compound, case, theory, remark, result
a-SiO2 (4.1 OH/nm²), "reaction C6H6O3P* + H* → C6H6 + HO3P* at a full inhibitor layer of phenylphosphonic acid (bound by PhPO3H2 + OH* → PC6H6O3* + H2O; 3.4 per nm²), 1.45 nm² of surface per supercell", transition-state theory on ωB97M-V//r²SCAN+rVV10, r2SCAN+rVV10 missed its lab check on layers' densities and losses; one patch of a glass that a learned potential made; other bonds change too; the loss may only thin the layer; the slab has a lower form; with estimated vibrations, "log10 of the net turnover frequency in s⁻¹ at 150 °C, neglecting competing reactions -27.5; log10 of the net turnover frequency in s⁻¹ at 250 °C, neglecting competing reactions -19.8; log10 of the net turnover frequency in s⁻¹ at 350 °C, neglecting competing reactions -14.5; log10 of the net turnover frequency in s⁻¹ at 450 °C, neglecting competing reactions -10.7"
(-111) facet of monoclinic HfO2 bearing 2.3 terminal and 2.3 bridging hydroxyl (OH) groups per square nanometer, "reaction C3H9OSi* + H* → C3H10OSi at a full inhibitor layer of (dimethylamino)trimethylsilane (bound by SiMe3(NMe2) + H* → SiC3H9* + C2H7N; 3.1 per nm²), 1.31 nm² of surface per supercell", transition-state theory on optB88-vdW//r²SCAN+rVV10, r2SCAN+rVV10 missed its lab check on layers' densities and losses; a lower path may exist; the loss may only thin the layer, "log10 of the net turnover frequency in s⁻¹ at 150 °C, neglecting competing reactions -2.9; log10 of the net turnover frequency in s⁻¹ at 250 °C, neglecting competing reactions 1.3; log10 of the net turnover frequency in s⁻¹ at 350 °C, neglecting competing reactions 4.1; log10 of the net turnover frequency in s⁻¹ at 450 °C, neglecting competing reactions 6.2"
clean TiN (100) facet, "reaction [C4H7O2]* + Ru(EtCp)2 → EtCp* + [C4H7O2]Ru(EtCp)* (Ru(EtCp)2 = bis(ethylcyclopentadienyl)ruthenium) at a full inhibitor layer of butanoic acid (bound by nPrCOOH → C4H7O2* + ½ H2; 5.6 per nm²), less one molecule per cell,, 1.78 nm² supercell, gas pressure 10 Pa", transition-state theory on rev-vdW-DF2//r²SCAN+rVV10, "not checked against measurements; a lower path may exist; from a constrained structure, not a true saddle; the final products' energy is unknown; with estimated vibrations", "log10 of the net turnover frequency in s⁻¹ at 150 °C, neglecting competing reactions -64.0; log10 of the net turnover frequency in s⁻¹ at 250 °C, neglecting competing reactions -52.0; log10 of the net turnover frequency in s⁻¹ at 350 °C, neglecting competing reactions -43.7"
"Cl-covered Cu(100) (θ = 0.5 ML, fourfold hollow, c(2×2))", "reaction HfCl4 → HfCl4 (which only trades Cl with the surface, and is left with no bond to it), 1.01 nm² supercell, gas pressure 10 Pa", transition-state theory on rev-vdW-DF2//r²SCAN+rVV10, "this method missed its lab check on sticking probabilities; a product has no bond to the surface, and might desorb; the product can fall back, so it assumes a further step that takes 1 s", "log10 of the net turnover frequency in s⁻¹ at 150 °C, neglecting competing reactions -10.5; log10 of the net turnover frequency in s⁻¹ at 250 °C, neglecting competing reactions -9.6; log10 of the net turnover frequency in s⁻¹ at 350 °C, neglecting competing reactions -9.9; log10 of the net turnover frequency in s⁻¹ at 450 °C, neglecting competing reactions -10.2"
pristine W(110), "reaction ZrCp(NMe2)3 → Zr(C5H5)(NMe2)2* + NMe2* (ZrCp(NMe2)3 = (cyclopentadienyl)tris(dimethylamido)zirconium) at a full inhibitor layer of butanethiol (bound by BuSH → C4H9S* + ½ H2; 6.1 per nm²), less one molecule per cell,, 1.48 nm² supercell, gas pressure 10 Pa", transition-state theory on r²SCAN+rVV10, "not checked against measurements; a surface atom is drawn up, over an unknown barrier; from a constrained structure, not a true saddle; the final products' energy is unknown; the reference layer relaxed to a lower form; with estimated vibrations", "log10 of the net turnover frequency in s⁻¹ at 150 °C, neglecting competing reactions -73.6; log10 of the net turnover frequency in s⁻¹ at 250 °C, neglecting competing reactions -60.9; log10 of the net turnover frequency in s⁻¹ at 350 °C, neglecting competing reactions -52.1"